First-principles data

According to HISS, a Si vacancy with added H near the interface of SiO2 on Si(001) (model 3) (3.4 Å from interface 1 on the Si side) (remark: one site in one model; shallow levels aren't counted; includes a wider rearrangement of the stack) has a stable charge with the Fermi level at the VBM of Si of 1 e and a stable charge with the Fermi level at the CBM of Si of -1 e.
According to TASK, an undercoordinated Si atom with two Si neighbours and one O neighbour near the interface of an Al-doped HfO₂/SiO₂ stack on Si(001) (0.6 Å below the upper SiO₂/Si(001) interface (interface 1), in the Si) (remark: one site in one model; shallow levels aren't counted) has a stable charge with the Fermi level at the VBM of Si of 0.00 e and a stable charge with the Fermi level at the CBM of Si of -1 e.
At the DFT-HSE06 level, an N vacancy with added 2 F near the interface of Si3N4 on Si(001) (0.1 Å from interface 1 on the Si side) (remark: one site in one model; shallow levels aren't counted) shows a stable charge with the Fermi level at the VBM of Si of 1 e and a stable charge with the Fermi level at the CBM of Si of 0.00 e.
At the HISS level, N vacancy close to the Si(001)/Si₄O₅N₂ interface (within a-Si₄O₅N₂, 2.1 Å beyond interface 1, first shell of 3 Si) (remark: one site in one model; shallow levels aren't counted; the defect moves or rebonds away from this site; includes a wider rearrangement of the stack) shows a stable charge with the Fermi level at the VBM of Si of 1 e and a stable charge with the Fermi level at the CBM of Si of -1 e.